DFT results

ωB97M-V//ωB97X-D3(BJ) gives the electron-induced dipolar dissociation of gaseous CFBrI2 into Br⁻ and CFI2⁺ (remark: not checked against measurements) a thermochemical threshold energy at 0 K of 6.85 eV.
scalar-relativistic PBE0 predicts that a two-atom system of uncharged La and Lu in free space (most stable electronic state found, E = 0 for the dissociated atoms) (remark: not checked against measurements) has an interaction energy (2.6 Å apart) of -1.422 eV.
r2SCAN on HSE06 geometries predicts that Vac_Si-Ge_Si in silicon (charge +1, spin 1/2, about Cs symmetry, nucleus: Si with 4 Si at 2.35 to 2.36 Å, 3.84 Å from the atom with the most spin) (remark: sensitive to the k-mesh) has a net spin on the atom (in its Voronoi cell) of 0.037 electrons.
PBEsol (partly with r2SCAN force constants) + T-matrix and Boltzmann transport predicts that the point defect Ti_Sn in cassiterite (stannic oxide) (isotropic average, with 1e20 neutral defects per cm³) (remark: the same calculation in r2SCAN missed its lab check) has a lattice thermal conductivity at 300 K (free paths limited by boundaries to 20 nm) of 10.1 W/(m K), a lattice thermal conductivity at 300 K (free paths limited by boundaries to 100 nm) of 18.5 W/(m K) and a lattice thermal conductivity at 300 K (free paths limited by boundaries to 1000 nm) of 28.1 W/(m K).
ωB97M-V//ωB97X-D3(BJ) gives gaseous RhMe(CO)3 (name: tricarbonyl(methyl)rhodium) a C 2p share of the extra electron's orbital in the relaxed anion of 62 %, a O 2p share of the extra electron's orbital in the relaxed anion of 22 %, a Rh 4d share of the extra electron's orbital in the relaxed anion of 4 %, a share of the extra electron's orbital in the relaxed anion that lies outside the free atoms' occupied shells of 9 % and a root-mean-square radius of the extra electron's orbital in the relaxed anion of 2.4 Å.
CCSD(T)//ωB97X-D3(BJ) predicts that gaseous BF2I (name: difluoroiodoborane) has a vertical ionization energy of 10.42 eV and an adiabatic ionization energy of 10.17 eV.
HSE06 ΔSCF on r2SCAN+rVV10 geometries gives a Cl atom (bonded to Mo) of intact adsorbed MoO2Cl2 on bare Ge(100) in the p(2×2) buckled-dimer reconstruction (adsorbate coverage of 0.78 per nm²) (remark: not checked against measurements; less sure, as electrons probably drifted into a level that the hole pulls down) a core-level Cl 2p3/2 binding-energy shift (relative to Cl bonded to Mo in gaseous MoO2Cl2) of -3.35 eV.
HSE06+D3(BJ)//r2SCAN+rVV10 gives a supported Mo2 cluster on low-cristobalite SiO2(101) covered with OSiMe3 at 2.4 groups/nm² and OH at 2.4 groups/nm² (not reacted with the substrate) (remark: the same calculation in r2SCAN+rVV10 missed its lab check; an atom lies within the surface; may include a change of the surface itself; rests on an intact structure that is metastable against reacting with the surface) an energy of the heaped or upright form less the flat-lying form of -0.11 eV.